DFT results

Q: What does LDA give for the niobium tungsten molybdenum sulfide NbWMo2S8 (P3m1, No. 156) (remark: doubtful: the average over energy may be far from the value at the Fermi level itself, and can even change the other way)?
A: The density of states within about 0.4 eV of the Fermi level is 0.190 states/eV per atom.

Q: What does AM05 give for the tantalum chromium carbide Ta3CrC2 (P63/mmc, No. 194)?
A: The density of states within about 0.4 eV of the Fermi level is 0.602 states/eV per atom.

Q: What does PBEsol give for spinel In2FeS4 (+3.6% axial strain along [001] at fixed cross-section)?
A: The density of states within about 0.4 eV of the Fermi level is 0.388 states/eV per atom, the spin polarisation near the Fermi level is -94.97 %, the largest spin moment on one atom is 3.120 μB, the energy relative to the unstrained cell is 8.997 meV/atom and the uniaxial stress, positive in tension is 3.721 GPa.

Task: estimate the PBE result for the hafnium aluminum carbide Hf6AlC7 (R-3m, No. 166) (remark: doubtful).
Answer: density of states within about 0.4 eV of the Fermi level 0.291 states/eV per atom

Q: What does BLYP give for Sb4Al2N3As3 (P3m1)?
A: The density of states within about 0.4 eV of the Fermi level is 0.378 states/eV per atom.

Q: What does PBE give for ZrTi3Mo4Si8 (C2) (-1.5% uniaxial strain along [100])?
A: The density of states within about 0.4 eV of the Fermi level is 0.604 states/eV per atom.

Task: estimate the vdW-DF-cx result for Ge3Ga2Te6 (R3m, No. 160) (biaxial ε∥ = -2%, (0001) plane).
Answer: density of states within about 0.4 eV of the Fermi level 0.300 states/eV per atom, energy relative to the unstrained cell 5.567 meV/atom and mean in-plane stress, positive in tension -1.785 GPa

Q: What does LDA give for the niobium tungsten telluride NbW3Te8 (Pmm2, No. 25) (remark: doubtful)?
A: The density of states within about 0.4 eV of the Fermi level is 0.314 states/eV per atom.

Q: What does rVV10 give for Pb2Si4CGe5 (P3m1, No. 156) (external pressure of 6 GPa)?
A: The density of states within about 0.4 eV of the Fermi level is 0.384 states/eV per atom.

Task: estimate the r²SCAN result for the cobalt zinc oxide CoZnO2 (P3m1, No. 156) (non-spin-polarized).
Answer: density of states within about 0.4 eV of the Fermi level 0.614 states/eV per atom and energy relative to the ferromagnetic start 1588 meV per Co atom

Q: What does PBE give for the iron gallium oxide Fe2GaO4 (Imma, No. 74) (biaxial ε∥ = +2.4%, (001) plane) (remark: doubtful)?
A: The density of states within about 0.4 eV of the Fermi level is 0.531 states/eV per atom and the spin polarisation near the Fermi level is 2.55 %.

Task: estimate the PBEsol result for intermetallic V3PdZn8 (P4/mmm, No. 123) (remark: not the ground state; doubtful).
Answer: density of states within about 0.4 eV of the Fermi level 0.653 states/eV per atom, spin polarisation near the Fermi level 14.28 % and largest spin moment on one atom 1.541 μB